According to DD-PBE0 on HSE06 geometries, Pt on Ga's site in wurtzite GaN (space group P63mc) (charge 0, spin 3/2, about C3v symmetry, nucleus: N with 3 Ga at 1.93 to 1.94 Å and 1 Pt at 2.10 Å, 2.1 Å from the atom with the most spin, mean of 4 alike) has an isotropic ¹⁴N hfcc of 9.83 MHz, a dipolar hyperfine coupling T of ¹⁴N (A∥ = A<sub>iso</sub> + 2T) of 3.20 MHz, an e²Qq/h (¹⁴N) of 1.17 MHz and a Voronoi atomic spin population ρ of 0.291 electrons.
At the DD-PBE0 on r2SCAN geometries level, one extra Ga atom in carbon-doped silicon oxide (SiCOH) with a 1:3 methyl-to-Si ratio (+1 charge state, average over supercells) (remark: not checked against measurements; the glass is a bond-switching model) shows a migration barrier over 10 Å from the lowest-energy site of 0.49 eV.
At the scalar-relativistic LDA level, a pair of neutral Fe and Ba atoms in vacuum (classical trajectories on the repulsive branch of the lowest potential curve found, at the stated c.m. energy) (remark: not checked against measurements) shows a σ<sub>MT</sub>(E = 100 eV) of 4.08 Å², a σ<sub>MT</sub>(E = 300 eV) of 2.68 Å², a σ<sub>MT</sub>(E = 1000 eV) of 1.51 Å² and a σ<sub>MT</sub>(E = 3000 eV) of 0.802 Å².
At the PBE0-D3(BJ) level, the gas-phase reaction PH2(tBu) → PH2 + tBu shows a reactant P-C distance to the leaving group of 1.873 Å, a total bond order to the leaving ligand (Wiberg-Mayer analysis) of 0.95, a relaxed force constant of the breaking bond of 247 N/m, a q<sub>Bader</sub>(leaving ligand) in the reactant of -0.39 e and a vertical electronic dissociation energy (unrelaxed fragments) of 312 kJ mol⁻¹.
According to ωB97X-D3(BJ), gaseous Sn(CF3) (name: (trifluoromethyl)tin) has a d(Sn–C) of 2.253 Å.
According to HSE06-D3(BJ)//r2SCAN+rVV10, the reaction [CH3O3S]* + Hf(NMe2)4 → NMe2* + [CH3O3S]Hf(NMe2)3 (Hf(NMe2)4 = tetrakis(dimethylamido)hafnium) at a full inhibitor layer of methanesulfonic acid (bound by MeSO3H + OH* → CH3SO3* + H2O; 3.4 per nm²), less one molecule per cell, on amorphous SiO<sub>2</sub> with 4.1×10¹⁴ OH/cm² (slab cell with a surface area of 1.45 nm²) (remark: not checked against measurements; a higher saddle may lie on the way; an unconfirmed saddle; one patch of a glass that a learned potential made; the slab has a lower form) has a ΔE‡ relative to the separated reactants of -0.45 eV and a reaction barrier from the adsorbed state of 0.38 eV.
At the harmonic transition-state theory on r2SCAN+rVV10//rev-vdW-DF2 level, the reaction TaI5* + H* → TaI4* + HI* on Si-terminated TaSi2(10-12) (remark: the same calculation in rev-vdW-DF2 missed its lab check on barriers; the barrier may be far too high, as the path may not begin at the reactant's lowest pose; only an estimate, as no saddle converged) shows a log10 k<sub>fwd</sub> (s⁻¹ per site, unit coverages) at 200 °C of -12.8, a log10 k<sub>fwd</sub> (s⁻¹ per site, unit coverages) at 300 °C of -8.1, a log10 k<sub>fwd</sub> (s⁻¹ per site, unit coverages) at 400 °C of -4.9 and a log10 of the backward rate constant in site⁻¹ s⁻¹ at 300 °C and unit coverages of -6.2.
At the HISS level, interstitial hydrogen in low-density amorphous InGaZnO<sub>4</sub> (5.53 g/cm³) (remark: a learned potential made the glass; not checked against measurements) shows a std. dev. among sites of the +1/-1 transition energy level (only hydride sites kept for q = -1) of 0.22 eV.